First-principles data

C2 Nb1 Zr1 (R$\bar{3}$m, #166), (11$\bar{2}$0) surface, 6.4 Å film
functional: PBEsol
mean nearest-neighbour (NN) spacing: 2.112 Å
geometric slab thickness excluding atomic radii: 4.717 Å
shortest nearest-neighbor distance: 2.042 Å

D023-ZrGa$_3$, (100) surface, 10.0 Å film
functional: PBE
mean nearest-neighbour (NN) spacing: 2.751 Å
geometric slab thickness excluding atomic radii: 8.480 Å
shortest nearest-neighbor distance: 2.609 Å

In4GaPAs4 (Imm2), (010) surface, 8.4 Å film
functional: PBEsol
mean nearest-neighbour (NN) spacing: 2.552 Å
geometric slab thickness excluding atomic radii: 7.118 Å
shortest nearest-neighbor distance: 2.425 Å

Pt3 Sc2 Si2 (Pbam, #55), (010) surface, 13.1 Å film
functional: PBE
mean nearest-neighbour (NN) spacing: 2.549 Å
geometric slab thickness excluding atomic radii: 11.56 Å
shortest nearest-neighbor distance: 2.389 Å

cubic GaAs, (110) surface, 8.1 Å film
functional: PBE
mean nearest-neighbour (NN) spacing: 2.479 Å
geometric slab thickness excluding atomic radii: 6.636 Å
shortest nearest-neighbor distance: 2.466 Å

As4P3I3 (Cm), sheet, 1 layer
functional: PBE+D3(BJ)
mean nearest-neighbour (NN) spacing: 2.550 Å
geometric thickness (center to center of the outermost atoms): 6.058 Å
lattice parameter a: 3.776 Å
lattice constant b: 8.646 Å

Ge1 Pd1 Ti1 (P$\bar{6}$2m, #189), (10$\bar{1}$0) surface, 7.6 Å film
functional: PBEsol
mean nearest-neighbour (NN) spacing: 2.532 Å
geometric slab thickness excluding atomic radii: 6.138 Å
shortest nearest-neighbor distance: 2.442 Å

Ge1 Si1 Ti1, (010)-cut slab, about 9 Å thick (on the ordered crystal's own axes), with V for the outermost Ge
functional: PBEsol
mean nearest-neighbour (NN) spacing: 2.534 Å
geometric thickness (center to center of the outermost atoms): 6.884 Å
first-neighbor distance from a substitutional site to the film's host atoms: 2.414 Å

thortveitite-type Mg$_2$As$_2$O$_7$ (C2/m, #12), (110) surface, 5.2 Å film
functional: PBE
mean nearest-neighbour (NN) spacing: 1.761 Å
geometric slab thickness excluding atomic radii: 4.273 Å
shortest nearest-neighbor distance: 1.686 Å

TiMo2RuN2 (Imm2), (100) surface, 4.2 Å film
functional: PBEsol
mean nearest-neighbour (NN) spacing: 2.049 Å
geometric slab thickness excluding atomic radii: 2.618 Å
shortest nearest-neighbor distance: 2.004 Å

As4 Nb1 V1 (Cm, #8), (010) surface, 8.4 Å film
functional: PBE
mean nearest-neighbour (NN) spacing: 2.529 Å
geometric slab thickness excluding atomic radii: 6.918 Å
shortest nearest-neighbor distance: 2.413 Å

HfZrSe2Te2 (P2/m), sheet, 2 layers
functional: PBE+D3(BJ)
mean nearest-neighbour (NN) spacing: 2.742 Å
geometric thickness (center to center of the outermost atoms): 10.24 Å
mean interlayer spacing ⟨d⟩: 6.456 Å

Mn1 Pt1 S1 Se3, 2D sheet
functional: PBE
mean nearest-neighbour (NN) spacing: 2.439 Å
geometric thickness (center to center of the outermost atoms): 2.814 Å
lattice parameter a: 3.600 Å
lattice constant b: 6.217 Å
mean S–neighbor distance (3 nearest neighbors): 2.383 Å
mean Se–neighbor distance (3 nearest neighbors): 2.509 Å

B1 HfN, (001) surface, 11.3 Å film
functional: PBE
mean nearest-neighbour (NN) spacing: 2.223 Å
geometric slab thickness excluding atomic radii: 9.219 Å
shortest nearest-neighbor distance: 2.154 Å

α-WSi$_2$, (001) surface, 15.6 Å film
functional: PBEsol
mean nearest-neighbour (NN) spacing: 2.566 Å
geometric slab thickness excluding atomic radii: 14.19 Å
shortest nearest-neighbor distance: 2.529 Å

Cu1 I1 (P3m1, #156), 2D sheet, 3 layers
functional: r2SCAN+D3(BJ)
mean nearest-neighbour (NN) spacing: 2.579 Å
geometric thickness (center to center of the outermost atoms): 18.25 Å
mean interlayer spacing ⟨d⟩: 7.216 Å

rhombohedral GeSe, (11$\bar{2}$0) surface, 9.8 Å film
functional: PBEsol
mean nearest-neighbour (NN) spacing: 2.520 Å
geometric slab thickness excluding atomic radii: 7.663 Å
shortest nearest-neighbor distance: 2.428 Å

YScN2 (P4/mmm), (110) surface, 11.8 Å film
functional: PBE
mean nearest-neighbour (NN) spacing: 2.282 Å
geometric slab thickness excluding atomic radii: 9.543 Å
shortest nearest-neighbor distance: 2.164 Å

In1 P1 (P4/nmm, #129), 2D sheet, 1 layer
functional: PBE+D3(BJ)
mean nearest-neighbour (NN) spacing: 2.676 Å
geometric thickness (center to center of the outermost atoms): 3.136 Å
lattice parameter a: 4.338 Å

Ge1 Si1 W1 (I4mm, #107), (110) surface, 11.6 Å film
functional: PBE
mean nearest-neighbour (NN) spacing: 2.568 Å
geometric slab thickness excluding atomic radii: 9.707 Å
shortest nearest-neighbor distance: 2.497 Å

Ge2 Si2 W1 Zr1 (Amm2, #38), (010) surface, 9.5 Å film
functional: PBE
mean nearest-neighbour (NN) spacing: 2.645 Å
geometric slab thickness excluding atomic radii: 7.641 Å
shortest nearest-neighbor distance: 2.506 Å

Cd1 Cu2 Sn1 (P$\bar{6}$m2, #187), (11$\bar{2}$0) surface, 8.4 Å film
functional: PBE
mean nearest-neighbour (NN) spacing: 2.585 Å
geometric slab thickness excluding atomic radii: 6.320 Å
shortest nearest-neighbor distance: 2.487 Å

Zr$_2$CS MAX phase, (11$\bar{2}$0) surface, 3.4 Å film
functional: PBE
mean nearest-neighbour (NN) spacing: 2.265 Å
geometric slab thickness excluding atomic radii: 2.908 Å
shortest nearest-neighbor distance: 2.149 Å

B2 RhAl (Pm$\bar{3}$m, #221), (110) surface, 10.6 Å film
functional: PBE
mean nearest-neighbour (NN) spacing: 2.562 Å
geometric slab thickness excluding atomic radii: 8.668 Å
shortest nearest-neighbor distance: 2.515 Å

Al2CS (R3m), (11-20) surface, 5.1 Å film
functional: PBEsol
mean nearest-neighbour (NN) spacing: 1.903 Å
geometric slab thickness excluding atomic radii: 3.544 Å
shortest nearest-neighbor distance: 1.486 Å

Al1 Ga1 Mg1 S4 (R3m, #160), 2D sheet, 2 layers
functional: PBE+D3(BJ)
mean nearest-neighbour (NN) spacing: 2.332 Å
geometric thickness (center to center of the outermost atoms): 21.12 Å
mean interlayer spacing ⟨d⟩: 11.87 Å

As2 Ba1 Co1 Ni1 (I$\bar{4}$m2, #119), (100) surface, 8.1 Å film
functional: PBE
mean nearest-neighbour (NN) spacing: 2.507 Å
geometric slab thickness excluding atomic radii: 6.441 Å
shortest nearest-neighbor distance: 2.258 Å

Bi1 O2 Y2 (I4/mmm, #139), (101) surface, 3.7 Å film
functional: PBEsol
mean nearest-neighbour (NN) spacing: 2.329 Å
geometric slab thickness excluding atomic radii: 2.047 Å
shortest nearest-neighbor distance: 2.118 Å

Mo1 Se1 Te1 (Pm, #6), 2D sheet, 1 layer
functional: PBE+D3(BJ)
mean nearest-neighbour (NN) spacing: 2.629 Å
geometric thickness (center to center of the outermost atoms): 4.181 Å
lattice parameter a: 3.314 Å
lattice constant b: 6.020 Å

N1 Zr2 (P4$_2$/mnm, #136), (001) surface, 6.6 Å film
functional: PBEsol
mean nearest-neighbour (NN) spacing: 2.134 Å
geometric slab thickness excluding atomic radii: 4.700 Å
shortest nearest-neighbor distance: 2.041 Å

Bi1 Mn1 (P6$_3$/mmc, #194), (10$\bar{1}$0) surface, 7.3 Å film
functional: PBEsol
mean nearest-neighbour (NN) spacing: 2.742 Å
geometric slab thickness excluding atomic radii: 6.118 Å
shortest nearest-neighbor distance: 2.689 Å

NbTaSi2 (Amm2), (010) surface, 9.8 Å film
functional: PBE
mean nearest-neighbour (NN) spacing: 2.603 Å
geometric slab thickness excluding atomic radii: 7.992 Å
shortest nearest-neighbor distance: 2.556 Å